DFT results

| Formula | Space group | Case | Theory | Result |
|---|---|---|---|---|
| Ba4Fe2O7 | P2_1/c | - | PBE+U | magnetic moment 0.0 μB/atom |
| HAuO2 | Pnnm | 10 GPa | r²SCAN | density 10.28 g/cm³; mean distance to the nearest neighbour 1.409 Å; shortest distance from Au to another atom 2.037 Å |